First-principles data

## rock-salt barium polonide
r²SCAN results
electron-phonon coupling λ with 0.1 holes per atom in r2SCAN: 0.15
logarithmic mean energy of the phonons that couple with 0.1 holes per atom in r2SCAN: 5.7 meV
superconducting temperature by anisotropic theory with 0.1 holes per atom in r2SCAN: 0.0 K
superconducting temperature with 0.1 holes per atom in r2SCAN: 0.0 K

## CuSCN [P63mc]
r²SCAN results
electron-phonon coupling λ with 0.1 holes per atom in r2SCAN: 0.17
logarithmic mean energy of the phonons that couple with 0.1 holes per atom in r2SCAN: 14.1 meV
superconducting temperature by anisotropic theory with 0.1 holes per atom in r2SCAN: 0.0 K
superconducting temperature with 0.1 holes per atom in r2SCAN: 0.0 K

## Cu2BeSiTe4 [I-42m]
r²SCAN results
electron-phonon coupling λ with 0.1 holes per atom in r2SCAN: 0.24
logarithmic mean energy of the phonons that couple with 0.1 holes per atom in r2SCAN: 11.4 meV
superconducting temperature by anisotropic theory with 0.1 holes per atom in r2SCAN: 0.0 K
superconducting temperature with 0.1 holes per atom in r2SCAN: 0.0 K

## Cu2CdSiSe4 [Pmn21]
r²SCAN results
electron-phonon coupling λ with 0.1 holes per atom in r2SCAN: 0.30
logarithmic mean energy of the phonons that couple with 0.1 holes per atom in r2SCAN: 9.9 meV
superconducting temperature by anisotropic theory with 0.1 holes per atom in r2SCAN: 0.0 K
superconducting temperature with 0.1 holes per atom in r2SCAN: 0.0 K